Calculations on Al3PAsSb (space group C2221) (at 3 GPa) with PET-OMat-S+D3(BJ) (machine-learned potential) yield a cell volume per atom of 22.8 Å3/atom.

With BEEF-vdW, we obtain for tetragonal Nb2Rh (space group No. 140) an average DOS within approximately ±0.2 eV of the Fermi level of 0.866 states/eV per atom.

With HSE06 hybrid DFT, we obtain for BaCu2Si2N (space group Fmmm) an average DOS within approximately ±0.4 eV of the Fermi level of 0.251 states/eV per atom and a highest zone-center phonon frequency of the computed cell of 968.0 cm^-1.

Calculations on triclinic ordered HfS0.5Se1.5 (space group No. 2) (cell parameters taken from Ti2SSe3) with r2SCAN+rVV10 yield a min. optical phonon freq. at Γ (imag. as negative) of 62.08 cm^-1.